Simulation summary

r²SCAN+rVV10 predicts that a 4-atom Ni cluster on Si(111), with one CH3 on each top Si atom (lowest form found, unreacted with the surface) (remark: this method missed its lab check; may include a change of the surface itself; an atom lies within the surface; the flat form isn't level) has an E/atom above the bulk metal of 0.90 eV, a binding energy per atom relative to free atoms (positive = bound) of 3.95 eV and a dissociation energy into adsorbed 2-atom and 2-atom clusters of 2.59 eV.